Calculated properties

Ag substituting for Ru at the Σ3 (112)[1-10] symmetric tilt grain boundary in CsCl-type RuAl, 2.29 solute atoms per nm²
functional: r2SCAN + Landauer transport
remark: this method missed its lab check on pure metals' clean boundaries; the solute hardly binds there; the solute's site lies off the boundary plane; may not be converged
specific resistance added to the clean boundary's: 0.148 fΩ m²
specific resistance: 0.803 fΩ m²
mean electron reflection probability: 52.3 %
Landauer conductance per area: 0.6518 ×10¹⁵ S/m²

pseudomorphic Co on monolayer h-BN, 1 ML film
functional: r2SCAN+rVV10
work function: 4.65 eV
shortest distance from the first layer to substrate N: 3.11 Å
Bader charge per atom of the first layer: 0.01 e
magnitude of the top layer's Hirshfeld spin moment per atom: 1.95 μB
top layer's d-band centre relative to the Fermi level: -1.48 eV

stepped Si(001)-(2×1) with rebonded SB steps, H-terminated except at the reaction site, reaction Si4H10(g) → Si2H5* + Si2H5* (dissociative adsorption) at two neighbouring rebonded atoms at a step's foot (bare Si and bare Si), slab model with a 4.73 nm² lateral cell
functional: r2SCAN+rVV10
length of the new Si-Si bond in the product (shorter of two): 2.34 Å
length of the new Si-Si bond in the product (longer of two): 2.36 Å

adsorbed CH3CH2CHC on the Al-terminated γ-TiAl(110) surface
functional: rev-vdW-DF2
shortest bond from adsorbate C to surface Ti: 2.03 Å
shortest bond from adsorbate C to surface Al: 2.11 Å
longest C-C bond length within the adsorbate: 1.53 Å

MgO (magnesium oxide), substitutional carbon on the oxygen site, charge q = 0, 2S = 2, n_def = 1×10²⁰ cm⁻³
functional: PBEsol (partly with r2SCAN force constants) + T-matrix and Boltzmann transport
remark: the same calculation in r2SCAN missed its lab check; leaves out scattering by the defect's spin or reorientation; the change in the bonds probably reaches beyond the atoms calculated
mean phonon-defect scattering rate from the mass change alone (2 THz): 0.0024 ns⁻¹
mean phonon-defect scattering rate from the mass change alone (3 THz): 0.011 ns⁻¹
mean phonon-defect scattering rate from the mass change alone (4 THz): 0.034 ns⁻¹
mean phonon-defect scattering rate from the mass change alone (6 THz): 0.14 ns⁻¹
mean phonon-defect scattering rate from the mass change alone (8 THz): 0.20 ns⁻¹
mean phonon-defect scattering rate from the mass change alone (12 THz): 9.5 ns⁻¹

F adsorbed on clean diamond C(100)-2×1 with unbuckled dimers, 15.8 atoms/nm², reaction 1/2 F2(g) → F(surface), periodic surface cell, 1.01 nm² in area
functional: r2SCAN+rVV10
remark: this method missed its lab check on metals; r2SCAN+rVV10's magnetism here may be an artefact
mean reaction energy (from zero up to this coverage): -3.81 eV
mean reaction energy (from 11.9 per nm² up to this coverage): -3.64 eV

amorphous TiO2 with 4.1 OH per nm², reaction O-H* + Ti(NMe2)4 → O-Ti(NMe2)3* + HNMe2 (Ti(NMe2)4 = tetrakis(dimethylamido)titanium), 1.46 nm² cell, gas at 10 Pa
functional: transition-state theory on rev-vdW-DF2//r2SCAN+rVV10
remark: this method missed its lab check on sticking probabilities; an upper limit; no saddle was found; one patch of a glass that a learned potential made
log10 of the reaction probability per collision (250 °C): 0.0

the reaction Ru(tmm)(CO)3* → Ru(CH2C(CH)CH2)(CO)3* + H* on Ru/Si-terminated CsCl-type RuSi(110), tmm: trimethylenemethane
functional: RPBE//rev-vdW-DF2
remark: this method puts whole depositions too far uphill
reaction energy (each species adsorbed separately): -0.07 eV